Simulation summary

NbTe3 (P21/m); rev-vdW-DF2; formation energy -0.32 eV per atom
monoclinic ordered In0.25Al0.625Ga0.125Te0.25Se0.25S0.5 (Cm, no. 8); r2SCAN+D4 (remark: doubtful: it includes the strain energy of another functional's geometry); formation energy -0.72 eV per atom